Formula; Space group; System; Method; Electron density-of-states effective mass (HSE06) [m_e]; Hole density-of-states effective mass (HSE06) [m_e]
AgInSnS4; P4122; carriers: both; HSE06 with spin-orbit coupling where it matters, at 300 K; 0.15; 4.19